DFT results

polar orthorhombic (Pca21) ZrO2 with Ga on 6.25% of the cation sites and compensating vacancies on 1.56% of the O sites, (001) film at -2% biaxial strain, one quasi-random Zr30Ga2O63 cell by r2SCAN+rVV10 (remark: not checked against measurements) → average low-frequency dielectric constant at constant strain 26.5, clamped out-of-plane dielectric constant of the film (static) 34.1, mean electronic dielectric constant 5.00, long-axis (a) static dielectric constant, strain-clamped 20.3, εb at fixed strain (static) 24.9, static dielectric tensor component ε33 at fixed strain, with 3 along the polar axis c 34.1
gas-phase reaction between MoO2I2 and BH3 yielding the addition product MoH(O)(BH2O)I2 by transition-state theory with Eckart tunneling on ωB97M-V//ωB97X-D3(BJ) (remark: not checked against measurements; in ωB97M-V at 300 °C it's limited by collisions, so only an upper bound; one step's saddle wasn't found in DFT; overstated, as the saddle lies below the reactants; may be far slower at low pressure) → base-10 logarithm of the limiting high-pressure rate constant k∞ in cm³ molecule⁻¹ s⁻¹ at 100 °C -9.2, base-10 logarithm of the limiting high-pressure rate constant k∞ in cm³ molecule⁻¹ s⁻¹ at 200 °C -9.2, base-10 logarithm of the limiting high-pressure rate constant k∞ in cm³ molecule⁻¹ s⁻¹ at 300 °C -9.1, base-10 logarithm of the limiting high-pressure rate constant k∞ in cm³ molecule⁻¹ s⁻¹ at 400 °C -9.1
hafnium oxide (HfO2) (Pca21), W_Hf by DFT (r2SCAN) → nearest-neighbor W-O distance (charge state 0) 2.05 Å, W off-site displacement, q = 0 0.05 Å, nearest-neighbor W-O distance (charge state -1) 2.09 Å, W off-site displacement, q = -1 0.30 Å, nearest-neighbor W-O distance (charge state -2) 2.09 Å, W off-site displacement, q = -2 0.53 Å
N occupying the oxygen site in underdense a-InGaZnO4 (ρ = 4.75 g cm⁻³), at an O site originally bonded to Ga at 1.83 Å, Ga at 1.85 Å, Zn at 1.90 Å by hybrid DFT (HSE06) (remark: a learned potential made the glass; not checked against measurements, and a related check on crystals missed; a single hole may be bound too weakly; one site in one model; includes a lasting rearrangement of the glass) → effective Hubbard correlation energy U of the defect 1.11 eV
amorphous multicomponent oxide with In, Ga and Zn cations in a mole ratio of 1:2:1, O atom (bonded to 4 In; 2.88 Å from the defect) at an O vacancy (charge +2; the missing O was bonded to 2 In and 1 Ga; nearest metals In at 2.4 Å, Ga at 2.6 Å, Ga at 2.8 Å, In at 3.0 Å and Ga at 3.2 Å) by LAK on r2SCAN geometries (remark: such values missed their lab check; a learned potential made the glass) → nuclear quadrupole coupling constant C_Q of ¹⁷O -2.34 MHz
initially bare W(110), after adsorbing 21.2 O per nm², removal of one surface atom as WO(g), 0.85 nm² cell by r2SCAN+rVV10 (remark: not checked against measurements; a rebuilt layer, which a real surface needn't reach; an upper bound; this coverage is unstable against its neighbours, or a lower structure was missed) → removal energy at the easiest site found, with any ligands taken from the surface 8.69 eV
pair of neutral W and Hg atoms in vacuum, lowest electronic state found, relative to the separate atoms by scalar-relativistic ωB97M-V (remark: not checked against measurements; lacks spin-orbit coupling, which matters here) → interatomic potential at 1.2 Å 133.2 eV, interatomic potential at 1.3 Å 87.33 eV, interatomic potential at 1.4 Å 58.18 eV, interatomic potential at 1.5 Å 39.03 eV, interatomic potential at 1.6 Å 26.20 eV, interatomic potential at 1.8 Å 11.75 eV
gaseous RhOCl2⁻, triplet, anion of: dichlorooxorhodium by ωB97X-D3(BJ) → r(Rh-O) 1.679 Å, centre-to-ligand Rh–Cl distance 2.327 Å, θ(Cl–Rh–Cl) 145 degrees, Cl–Rh–O angle 107 degrees